DFT results

AsAuLaO (space group P4/nmm, no. 129)
functional: r²SCAN
interband imaginary permittivity ε″ at 0.5 eV: 26
interband imaginary permittivity ε″ at 0.75 eV: 21
interband imaginary permittivity ε″ at 1 eV: 4.6
interband imaginary permittivity ε″ at 1.25 eV: 1.8
interband imaginary permittivity ε″ at 1.5 eV: 1.4
interband imaginary permittivity ε″ at 2 eV: 0.62

AlNi₃Si (space group C2/m, no. 12)
functional: r²SCAN
interband imaginary permittivity ε″ at 0.5 eV: 59
interband imaginary permittivity ε″ at 0.75 eV: 36
interband imaginary permittivity ε″ at 1 eV: 26
interband imaginary permittivity ε″ at 1.25 eV: 21
interband imaginary permittivity ε″ at 1.5 eV: 19
interband imaginary permittivity ε″ at 2 eV: 13

KAu2UI8 (space group P-1)
functional: r²SCAN+rVV10
potassium 3p occupation number per atom: 6.0
occupied K 3p band center relative to the valence band maximum: -13.40 eV
gold 5d occupation number per atom: 9.7
occupied Au 5d band center relative to the valence band maximum: -3.04 eV
uranium 6d occupation number per atom: 2.7
uranium 5f occupation number per atom: 2.9

Nb₂PtRh (space group P4/mmm, no. 123)
functional: r²SCAN
density of states at the Fermi energy including spin-orbit interaction: 0.71 per eV per atom
E_coh (SOC): 6.39 eV/atom

ClSSb (space group Pnma, no. 62)
functional: r²SCAN+rVV10
hole mass parallel to the c-axis: 0.55 m₀
mh* (∥ b): 0.94 m₀
hole effective mass along the a axis: 1.3 m₀

C₂₂H₂₂CoN₄O₆ (space group P1̄, no. 2)
functional: r²SCAN+rVV10
electron effective mass m* (in-plane): 5.6 m₀
electron DOS effective mass: 7.7 m₀
CB effective density of states at 300 K: 5.4e+20 per cm³
ΔE to next CB (same spin): 0.20 eV
energy of the opposite-spin conduction band minimum above the CBM: 0.03 eV
hole effective mass mh*: 14 m₀

AuGe₂Se₂ (space group C2/m, no. 12)
functional: r²SCAN+rVV10
optical absorption per unit volume of a small spherical particle in water between 400 and 700 nm: 10 μm²/μm³
optical absorption per unit volume of a small spherical particle in water between 700 and 1350 nm: 3.8 μm²/μm³

NiSiY₂ (space group Amm2, no. 38)
functional: r²SCAN
R(450 nm): 43 %
R(550 nm): 56 %
R(633 nm): 54 %
R(650 nm): 54 %

Ca2ScPt7Ge3 (space group I-4m2)
functional: r²SCAN
density of states at the Fermi energy including spin-orbit interaction: 0.29 per eV per atom

Ir₂LaSn₂ (space group I4/mmm, no. 139)
functional: r²SCAN
interband imaginary permittivity ε″ at 0.5 eV: 51
interband imaginary permittivity ε″ at 0.75 eV: 31
interband imaginary permittivity ε″ at 1 eV: 22
interband imaginary permittivity ε″ at 1.25 eV: 14
interband imaginary permittivity ε″ at 1.5 eV: 11
interband imaginary permittivity ε″ at 2 eV: 14

ordered K₀.₂₅Na₀.₇₅Cl (space group Cmmm, no. 65)
functional: r²SCAN+rVV10 shifted to the HSE06 gap
refractive index in the long-wavelength limit: 1.58
high-frequency dielectric constant: 2.50
n(589 nm): 1.60
birefringence Δn at long wavelengths: 0.002
double refraction for 589 nm light: 0.002
Abbe number (νd): 49

F₃ISn₂ (space group Cmcm, no. 63)
functional: r²SCAN
electron band mass: 0.59 m₀